According to PET-MAD-S 1.6 (machine-learned potential), BiSbV2O8 [I-4] (remark: doubtful: the cell and its end members may not have kept one structure) has a BiVO4–SbVO4 mixing energy (I41/a endmembers as reference) of 2.599 meV atom⁻¹.